| formula | space group | system | functional | remark | result |
|---|---|---|---|---|---|
| Sn2Ge2S3Se | Cm | +2% biaxial strain in the (001) plane | DFT (PBEsol) | without LO-TO splitting | highest Γ-point phonon frequency 233 cm⁻¹ |
| In5GaAl2O12 | P1 | +3% biaxial strain in the (100) plane | DFT (PBEsol) | without LO-TO splitting | highest Γ-point phonon frequency 686 cm⁻¹ |
| TaAu4 | C2/m | on the lattice of VAu4 | BEEF-vdW | - | electronic density of states near the Fermi level (within about 0.4 eV) 0.755 states/eV per atom |
| orthorhombic VRuPtPd | Pmmm | on the lattice of TaRuPtPd | DFT (PBEsol) | - | calculated E_gap 0.00 eV |